DFT results

Compound; Space group; Method; Atomic volume [Å³/atom]
Mg3PoSe2; Cc; r²SCAN+rVV10; 29.1
Y4CAsS2; I4/mmm; DFT (r2SCAN); 21.0